wurtzite AlN with In on 4.17% of the cation sites, stress-free, one quasi-random Al46In2N48 cell, single domain by r²SCAN+rVV10 (remark: this method missed its lab check) => piezoelectric charge coefficient (d33) 5.1 pm/V, piezoelectric charge coefficient (d31) -2.1 pm/V, piezoelectric charge coefficient (d15) -2.8 pm/V, film piezoelectric modulus d33,f under substrate clamping, along c 3.87 pm/V
polar orthorhombic (space group No. 29) ZrO2 with Ce on 6.25% of cation sites, the dopants arranged to fill adjacent cation planes normal to c in turn, unstressed Zr30Ce2O64 supercell, single-domain, long axis labelled 1, positive 3 along the polarization relative to the fluorite parent phase by r²SCAN+rVV10 (remark: not checked against measurements) => piezoelectric charge coefficient (d33) -3.2 pm/V, piezoelectric charge coefficient (d31) -2.3 pm/V, piezoelectric charge coefficient (d32) -3.3 pm/V, piezoelectric charge coefficient (d15) -2.6 pm/V, piezoelectric charge coefficient (d24) 8.6 pm/V, film piezoelectric modulus d33,f under substrate clamping, along c -5.07 pm/V
wurtzite AlN with Y on 50% of the cation sites, stress-free, one quasi-random Al24Y24N48 cell, single domain by DFT-HSE06 (remark: the same calculation in r2SCAN+rVV10 missed its lab check) => piezoelectric charge coefficient (d33) 34.7 pm/V, piezoelectric charge coefficient (d31) -14.4 pm/V, piezoelectric charge coefficient (d15) -3.2 pm/V, film piezoelectric modulus d33,f under substrate clamping, along c 15.51 pm/V
wurtzite AlN with Zn on 12.5% of the cation sites and Hf on 12.5% of the cation sites, stress-free, one quasi-random Al36Zn6Hf6N48 cell, single domain by r²SCAN+rVV10 (remark: this method missed its lab check) => piezoelectric charge coefficient (d33) 12.1 pm/V, piezoelectric charge coefficient (d31) -4.6 pm/V, piezoelectric charge coefficient (d15) -2.8 pm/V, film piezoelectric modulus d33,f under substrate clamping, along c 8.03 pm/V
wurtzite GaN with Zn on 4.17% of the cation sites and Nb on 2.08% of the cation sites, stress-free, one quasi-random Ga45Zn2NbN48 cell, single domain by r²SCAN+rVV10 (remark: this method missed its lab check) => piezoelectric charge coefficient (d33) 2.9 pm/V, piezoelectric charge coefficient (d31) -1.5 pm/V, piezoelectric charge coefficient (d15) -3.2 pm/V, film piezoelectric modulus d33,f under substrate clamping, along c 2.14 pm/V
cation-deficient wurtzite Zn0.67Mg0.33O with 2.08% of cation sites vacant to compensate Sc on 4.17% of cation sites, 0 GPa, Zn29Mg16Sc2O48 quasirandom supercell, single configuration, one polar domain by DFT (LDA) (remark: the same calculation in r2SCAN+rVV10 missed its lab check; functionals disagree widely) => piezoelectric charge coefficient (d33) 23.8 pm/V, film piezoelectric modulus d33,f under substrate clamping, along c 11.38 pm/V
cation-deficient wurtzite AlN with 2.08% of cation sites vacant to compensate Zr on 6.25% of cation sites, 0 GPa, Al44Zr3N48 quasirandom supercell, single configuration, one polar domain by DFT-PBEsol (remark: the same calculation in r2SCAN+rVV10 missed its lab check) => piezoelectric charge coefficient (d33) 10.4 pm/V, piezoelectric charge coefficient (d31) -3.8 pm/V, piezoelectric charge coefficient (d15) -2.9 pm/V, film piezoelectric modulus d33,f under substrate clamping, along c 7.58 pm/V
ZrO2:K (Pca2₁, 6.25% cation-site substitution, 4.69% of O sites vacant for charge balance), zero external stress, one Zr30K2O61 SQS supercell, one domain, index 1 for the long axis and 3 for the polar axis, pointing along P relative to fluorite by DFT-HSE06 (remark: not checked against measurements; a more distorted form of the stress-free polar phase is lower) => piezoelectric charge coefficient (d33) -0.7 pm/V, piezoelectric charge coefficient (d31) -3.0 pm/V, piezoelectric charge coefficient (d32) -4.4 pm/V, piezoelectric charge coefficient (d15) -4.2 pm/V, piezoelectric charge coefficient (d24) 5.5 pm/V, film piezoelectric modulus d33,f under substrate clamping, along c -3.04 pm/V
wurtzite AlN co-doped with Zn (16.7% of cation sites) and Ge (16.7% of cation sites), 0 GPa, Al32Zn8Ge8N48 quasirandom supercell, single configuration, one polar domain by DFT (LDA) (remark: the same calculation in r2SCAN+rVV10 missed its lab check) => piezoelectric charge coefficient (d33) 4.4 pm/V, piezoelectric charge coefficient (d31) -2.1 pm/V, piezoelectric charge coefficient (d15) -3.7 pm/V, film piezoelectric modulus d33,f under substrate clamping, along c 3.25 pm/V
polar orthorhombic (Pca21) ZrO2 with Sc on 12.5% of the cation sites and compensating vacancies on 3.12% of the O sites, stress-free, one quasi-random Zr28Sc4O62 cell, single domain, axis 1 the long one and 3 along the polarization as counted from fluorite by r²SCAN+rVV10 (remark: not checked against measurements; the polar phase is strongly distorted; functionals disagree widely) => piezoelectric charge coefficient (d33) 0.8 pm/V, film piezoelectric modulus d33,f under substrate clamping, along c 0.30 pm/V
polar orthorhombic (Pca21) HfO2 with Zr on 25% of the cation sites, with the dopants filling adjacent cation planes in turn, normal to the polar phase's a axis, stress-free, Hf24Zr8O64 cell, single domain, axis 1 the long one and 3 along the polarization as counted from fluorite by DFT (LDA) (remark: not checked against measurements) => piezoelectric charge coefficient (d33) -2.8 pm/V, piezoelectric charge coefficient (d31) -1.2 pm/V, piezoelectric charge coefficient (d32) -2.1 pm/V, piezoelectric charge coefficient (d15) -1.7 pm/V, piezoelectric charge coefficient (d24) 7.7 pm/V, film piezoelectric modulus d33,f under substrate clamping, along c -3.91 pm/V
w-Al0.75Sc0.25N:La with La at 12.5% of cation sites, 0 GPa, Al30Sc12La6N48 quasirandom supercell, single configuration, one polar domain by r²SCAN+rVV10 (remark: this method missed its lab check) => piezoelectric charge coefficient (d33) 18.0 pm/V, piezoelectric charge coefficient (d31) -7.5 pm/V, piezoelectric charge coefficient (d15) -6.1 pm/V, film piezoelectric modulus d33,f under substrate clamping, along c 10.05 pm/V
wurtzite AlN with Sc on 37.5% of the cation sites, stress-free, one quasi-random Al30Sc18N48 cell, single domain by DFT-PBEsol => piezoelectric charge coefficient (d33) 39.8 pm/V, piezoelectric charge coefficient (d31) -14.1 pm/V, piezoelectric charge coefficient (d15) -2.4 pm/V, film piezoelectric modulus d33,f under substrate clamping, along c 16.85 pm/V
w-AlN:Gd with Gd at 41.7% of cation sites, 0 GPa, Al28Gd20N48 quasirandom supercell, single configuration, one polar domain by r²SCAN+rVV10 (remark: this method missed its lab check) => piezoelectric charge coefficient (d33) 19.1 pm/V, piezoelectric charge coefficient (d31) -9.0 pm/V, piezoelectric charge coefficient (d15) -7.6 pm/V, film piezoelectric modulus d33,f under substrate clamping, along c 9.05 pm/V
polar orthorhombic (Pca21) Hf0.5Zr0.5O2 with Y on 6.25% of the cation sites and compensating vacancies on 1.56% of the O sites, stress-free, one quasi-random Hf15Zr15Y2O63 cell, single domain, axis 1 the long one and 3 along the polarization as counted from fluorite by DFT-PBEsol (remark: not checked against measurements) => piezoelectric charge coefficient (d33) -2.2 pm/V, piezoelectric charge coefficient (d31) -1.6 pm/V, piezoelectric charge coefficient (d32) -2.6 pm/V, piezoelectric charge coefficient (d15) -2.4 pm/V, piezoelectric charge coefficient (d24) 8.6 pm/V, film piezoelectric modulus d33,f under substrate clamping, along c -3.64 pm/V
cation-deficient wurtzite Zn0.67Mg0.33O with 6.25% of cation sites vacant to compensate Y on 12.5% of cation sites, 0 GPa, Zn23Mg16Y6O48 quasirandom supercell, single configuration, one polar domain by DFT (LDA) (remark: the same calculation in r2SCAN+rVV10 missed its lab check; uncertain, as one strain is very soft) => piezoelectric charge coefficient (d33) 22.4 pm/V, piezoelectric charge coefficient (d31) -10.4 pm/V, piezoelectric charge coefficient (d15) -16.6 pm/V